Calculated properties

B-Nb₂O₅ [No. 15], erbium-for-niobium substitution, 1 in 8 / HLE17 / total magnetic moment per cell: 3 μ_B / maximum atom-resolved spin moment: 2.743 μ_B
CaIrO₆Sr₃ [No. 167], phosphorus-for-oxygen substitution, 1 in 24 / r²SCAN+D3(BJ) / total magnetic moment per cell: 3 μ_B / maximum atom-resolved spin moment: 0.572 μ_B
Ba₂O₅Sc₂ [No. 55], cesium-for-barium substitution, 1 in 8 / r²SCAN+rVV10 / total magnetic moment per cell: 0.996 μ_B / maximum atom-resolved spin moment: 0.237 μ_B
Li3TaSSe3 [R3m], Cl substituting for Se, 1 in 12 / r²SCAN+D3(BJ) / total magnetic moment per cell: 1 μ_B / maximum atom-resolved spin moment: 0.445 μ_B
CsNaMg2Sb2 [P4mm], Sn substituting for Sb (site 2 of 2), 1 in 8 / DFT-r2SCAN (remark: doubtful) / total magnetic moment per cell: 0.333 μ_B / maximum atom-resolved spin moment: 0.090 μ_B
wolframite-type GaTaO4 [P2/c], Sr substituting for Ta, 1 in 4 / r²SCAN+D3(BJ) / total magnetic moment per cell: 3 μ_B / maximum atom-resolved spin moment: 0.580 μ_B
Bi₂F₁₂Zn, neutral fluorine vacancy (site 3 of 6) in a sheet, 30-atom cell / DFT (LDA) (remark: doubtful) / total magnetic moment per cell: 0.492 μ_B / maximum atom-resolved spin moment: 0.138 μ_B
CN [No. 58], selenium-for-nitrogen substitution, 1 in 32 / DFT-PBEsol / total magnetic moment per cell: 1 μ_B / maximum atom-resolved spin moment: 0.291 μ_B